Simulation summary

When Ag1 Cu1 Hg1 S4 Sn1 (No. 82) is calculated with MACE-MPA-0 (machine-learned potential), the volume is 24 Å³/atom.
We ran r²SCAN-L on MgRuAl (Pmmm) and found that its net magnetic moment is 0.1 μB/atom.
We ran TASK on Cu1 In3 P2 Te2 (No. 115) and found that its hole mass (harmonic mean over directions) is 0.226 m_e.
We ran Stillinger-Weber (force field) on Cd2 S1 Se4 Zn3 (No. 160) (-3% biaxial strain in the (11-20) plane) and found that its energy relative to the unstrained cell is 17.22 meV/atom and its mean in-plane stress, positive in tension is -3.960 GPa.
We ran BEEF-vdW on P2 Se1 V1 Y4 (No. 10) and found that its formation energy is -1.0 eV/atom.
When monoclinic RbCN is calculated with evGW0@PBEsol, the theoretical band gap is 9.4 eV.
We ran r2SCAN on Sc2Ga2AlAs5 (I-4m2) and found that its hole mass (harmonic mean over directions) is 0.563 m_e.
We ran PBEsol on Ag1 Al4 Ti5 (No. 123) and found that its lowest optical phonon at the zone centre (negative if imaginary) is 72.26 cm⁻¹, its resistivity from phonons at 300 K (in the basal plane) is 19.62 μΩ cm, its resistivity from phonons at 300 K (along c) is 53.95 μΩ cm, its electron-phonon coupling constant λ is 0.377 and its electrons' mean free path at 300 K is 4.500 nm.
We ran MS1 on Al2 As1 B2 N1 P2 (No. 5) and found that its hole mass (harmonic mean over directions) is 0.362 m_e and its energy of mixing from B2Al2NP3 and B2Al2NAs3 in the C2 structure is -20.16 meV/atom.
We ran PET-OMAD-S+D3(BJ) (machine-learned potential) on Cd1 Hg1 Se1 Te3 Zn2 (No. 8) (-1% biaxial strain in the (001) plane) and found that its volume is 28 Å³/atom.
We ran PBEsol+SOC on L10 PtPd and found that its density of states within about 0.4 eV of the Fermi level is 1.182 states/eV per atom.
We ran r2SCAN on As4 Be5 Ca1 (No. 164) and found that its volume is 16 Å³/atom.
When Cs1 I6 K1 La1 Rb1 (No. 146) is calculated with SevenNet-0 (machine-learned potential), the shear modulus (Hill average) is 1.44 GPa, the Young's modulus (Hill average) is 4.07 GPa, the elastic constant C11 is 8.93 GPa, the elastic constant C12 is 6.51 GPa, the elastic constant C13 is 6.62 GPa and the elastic constant C33 is 8.44 GPa.
When HfTaNi4Si4 (Cmmm) (at 15 GPa) is calculated with HSE06, the lowest optical phonon at the zone centre (negative if imaginary) is 112.0 cm⁻¹.
When Bi1 Br3 I3 Na2 Tl1 (No. 1) is calculated with r2SCAN, the mean electronic relative permittivity is 4.185 and the long-wavelength refractive index (mean over directions) is 2.046.
When Ni1 Pt3 Ta6 (No. 38) is calculated with HSE06, the theoretical band gap is 0.0 eV.
We ran PBEsol on As1 O6 Sb1 Sn1 (No. 149) and found that its volume is 13 Å³/atom.
We ran optB88-vdW on Au1 In1 (No. 129) and found that its volume is 24 Å³/atom.
We ran HSE06 on infinite-layer CaCuO2 (+1.5% uniaxial strain along [110]) and found that its density of states within about 0.2 eV of the Fermi level is 0.141 states/eV per atom, its energy relative to the unstrained cell is 2.757 meV/atom and its uniaxial stress, positive in tension is 5.012 GPa.
When Al1 As5 B1 Ga3 (No. 160) is calculated with HISS+SOC, the theoretical band gap is 1.0 eV.
When Mo3 Pt1 Rh2 (No. 187) is calculated with r2SCAN, the volume is 15 Å³/atom.
When Bi1 In1 O4 (No. 15) is calculated with r²SCAN+rVV10, the volume is 12 Å³/atom.
When Ag1 Cu1 Ge1 S3 Se1 Sr1 (No. 1) is calculated with PBEsol, the mean distance from Cu to its 5 nearest neighbours is 2.492 Å.
When CdI2-type tin diselenide (+1% uniaxial strain along [0001]) is calculated with rev-vdW-DF2, the energy relative to the unstrained cell is 0.156 meV/atom and the uniaxial stress, positive in tension is 0.229 GPa.